Simulation summary

According to HISS, trigonal B3GaN4 (space group P3m1) has a volume of 7 Å³ per atom.
According to MGGAC, triclinic Br2Cl2I4K3Rb (space group P1) (remark: doubtful) has an electron effective mass of 1.09 electron masses.
According to r²SCAN, BaSrCa2Au4Zn4 (space group C2/m) has a density of states within about 0.4 eV of the Fermi level of 0.545 states/eV per atom, a shear modulus (Hill average) of 13.84 GPa, a Young's modulus (Hill average) of 38.17 GPa, a highest zone-centre vibration of the computed cell of 192.4 cm⁻¹, an energy of mixing from BaCaAu2Zn2 and SrCaAu2Zn2 in the P-3m1 structure of 2.960 meV/atom and a Poisson's ratio (Hill average) of 0.380.
According to HSE06, orthorhombic CuPdRhZr (space group Pmmm) has a density of states within about 0.2 eV of the Fermi level of 0.157 states/eV per atom, a mean Fermi velocity of 5.107 10⁵ m/s, a shear modulus (Hill average) of 82.06 GPa, a Young's modulus (Hill average) of 213.9 GPa, a Poisson's ratio (Hill average) of 0.303 and a longitudinal speed of sound in a polycrystal of 5.377 km/s.
At the r²SCAN level, rhombohedral BaPtSrZn (space group R3m) shows a formation energy of -0.6 eV per atom.
At the LDA level, tetragonal CuSb3Ta2 (space group P-4m2) shows a bulk modulus of 148 GPa.
According to PET-OMat-S (machine-learned potential), orthorhombic MoRu7 (space group Cmm2) has a formation energy of 0.0 eV per atom.
According to MS-B86bl, B1 titanium carbide ([110] axis strained uniaxially by +0.5%) has a theoretical band gap of 0.0 eV.
At the PBEsol level, tetragonal H2Sr2Te (space group I4/mmm) (remark: doubtful) shows an electron effective mass of 0.37 electron masses.
According to r²SCAN, tetragonal As2Ga3N (space group I-4m2) (+1.5% (001) biaxial strain, out-of-plane dimension fixed) has a mean distance to the nearest neighbour of 2.272 Å and a shortest distance from Ga to its first shell of neighbours of 2.131 Å.
At the r²SCAN level, rhombohedral AsCdSeY (space group R3m) shows a lowest optical phonon at the zone centre (negative if imaginary) of 30.50 cm⁻¹, a mean electronic relative permittivity of 6.560 and a long-wavelength refractive index (mean over directions) of 2.561.
At the mTASK level, ZnGeO3 (space group Amm2) (+1% uniaxial strain along [010]) shows a theoretical smallest direct gap of 3.142 eV.